DFT results

When decohesion at a (111) layer of antimony atoms substituting for copper in cubic copper (Cu) (Fm-3m) (4.52 Sb per nm² or 1 per 4 primitive cells of the plane, neutral cell, cut between atomic planes 2.06 Å apart) is calculated with RPBE on rescaled r²SCAN geometries (remark: the same calculation in r2SCAN missed its lab check), the change in relaxed work of separation per Sb atom (bulk-to-surface segregation energy, negative if embrittling) is -1.61 eV and the relative shift of the relaxed separation work from the pure-crystal value is -49.7 %.